DFT results

Task: estimate the DFT-LDA result for silver at the zinc position (AgZn) in CaZnIn (P31m, #157) (on 1 of 9 sublattice sites).
Answer: DOS near EF (about ±0.4 eV) 0.607 states/eV per atom

Q: What does GGA-PBEsol give for a neutral zirconium-site vacancy (VZr) (site 4 of 4) in ScZr₉Al₂ (P4/mmm, #123) (24 atoms per supercell, pure elements as reference)?
A: The formation energy is 2.27 eV.

Q: What does GGA-PBEsol give for ZrTiFe₄Zn₄₀ (F4̄3m, #216)?
A: The compression modulus is 116 GPa.

Task: estimate the BLYP result for a (110)-oriented Zr₂Ta₂Rh surface (I4/mmm, #139) (film thickness 9.4 Å) (remark: doubtful: it includes the strain energy of another functional's geometry).
Answer: specific surface energy 1.43 J/m2

Task: estimate the PBEsol+D3 result for Cs3KLi2Sb2 (Pm) (remark: doubtful: it includes the strain energy of another functional's geometry).
Answer: ΔEf -0.58 eV atom⁻¹

Task: estimate the SCAN0 result for cadmium at the mercury position (CdHg) in CuHgF₅ (C2/m, #12) (on 1 of 4 sublattice sites) (remark: doubtful).
Answer: calculated largest Eg near the Fermi energy 3.498 eV

Q: What does GGA-PBEsol give for orthorhombic perovskite SmRhO₃?
A: The maximum site-projected spin moment is 4.998 μB.

Q: What does r²SCAN+D3(BJ) give for Al₄SeS₃Cl₄ (P3m1, #156)?
A: The conduction-band effective mass is 0.48 m0.

Q: What does HSE06 hybrid DFT give for bismuth at the vanadium position (Bi_V) in LuVO₄ (C2/c, #15) (on 1 of 4 sublattice sites) (remark: doubtful: it includes the strain energy of another functional's geometry)?
A: The substitution energy is 6.99 eV.

Q: What does DD-r²SCANH give for a neutral S vacancy in K2Na2SSe (P4mm) (48-atom cell) (remark: doubtful)?
A: The calculated largest Eg near the Fermi energy is 2.417 eV.

Q: What does DFT-LDA give for W substituting for Ta in TaCo2Al (Fm-3m) (1 in 8)?
A: The DOS near EF (about ±0.4 eV) is 0.798 states/eV per atom, the spin polarisation of the electronic states near the Fermi level is -10.76 %, the total spin magnetic moment of the cell is 12.55 μB and the maximum site-projected spin moment is 0.798 μB.

Task: estimate the BEEF-vdW result for a neutral phosphorus-site vacancy (VP) in SrCaZnPAs (Cmc2₁, #36) (periodic cell with 30 atoms).
Answer: calculated largest Eg near the Fermi energy 0.724 eV and calculated energy of the lowest unoccupied state relative to the highest occupied state 0.000 eV

Q: What does r2SCAN meta-GGA give for a (101̄0) thin film of MnNi₅ (film thickness ca. 7 Å, Miller–Bravais indices {11-20} in the underlying hexagonal lattice)?
A: The DOS near EF (about ±0.2 eV) is 0.899 states/eV per atom, the spin polarisation of the electronic states near the Fermi level is -56.27 % and the maximum site-projected spin moment is 3.586 μB.

Q: What does GGA-PBEsol give for tantalum at the hafnium position (TaHf) in HfTi₃Si₂C₆ (P3m1, #156) (on 1 of 4 sublattice sites)?
A: The calculated largest Eg near the Fermi energy is 0.653 eV and the calculated energy of the lowest unoccupied state relative to the highest occupied state is 0.000 eV.

Q: What does GW (G₀W₀@PBE) give for YCuS₂ (P3m1, #156)?
A: The calculated Eg is 2.09 eV.

Q: What does vdW-DF-cx give for W substituting for Bi in PtBiSe (P213) (1 in 8)?
A: The DOS near EF (about ±0.4 eV) is 0.446 states/eV per atom.

Task: estimate the TM result for a (0001)-oriented Rh₂Pt surface (P3̄m1, #164) (film thickness 13.2 Å).
Answer: specific surface energy 2.82 J/m2

Task: estimate the r2SCAN meta-GGA result for a (100)-oriented Y₂HfGa₂ surface (P4/mbm, #127) (film thickness 18.2 Å).
Answer: DOS near EF (about ±0.2 eV) 0.927 states/eV per atom

Q: What does MACE-MPA-0 (machine-learned potential) give for a (101̄0)-oriented hexagonal Laves phase TaV₂ surface (film thickness 4.4 Å)?
A: The specific surface energy is 2.54 J/m2.

Q: What does HSE06 hybrid DFT give for cadmium at the magnesium position (CdMg) in MgY₄Ga₃ (P4/mmm, #123) (on 1 of 4 sublattice sites)?
A: The DOS near EF (about ±0.4 eV) is 0.418 states/eV per atom.

Q: What does r²SCAN+rVV10 give for Ni substituting for Si in Co2FeSi (Fm-3m) (1 in 8)?
A: The DOS near EF (about ±0.4 eV) is 0.339 states/eV per atom, the spin polarisation of the electronic states near the Fermi level is -1.71 %, the total spin magnetic moment of the cell is 45.72 μB and the maximum site-projected spin moment is 3.043 μB.

Q: What does r2SCAN meta-GGA give for Ti5MoCu2 (I4/mmm)?
A: The lattice parameter along the a axis is 4.460 Å and the c is 12.29 Å.

Q: What does HSE06 hybrid DFT give for TiMo₂Si₆ (C222, #21)?
A: The DOS near EF (about ±0.4 eV) is 0.212 states/eV per atom.

Q: What does HSE06 hybrid DFT give for a neutral fluorine interstitial defect (Fᵢ) in Al₅NAs₄ (Cm, #8) (30 atoms per supercell, pure elements as reference) (remark: doubtful: it includes the strain energy of another functional's geometry)?
A: The formation energy is -3.53 eV.